Q: What does r2SCAN give for orthorhombic Cs2Zn5As4 (space group #63)?
A: The calculated smallest direct band-gap energy Eg,dir is 0.87 eV.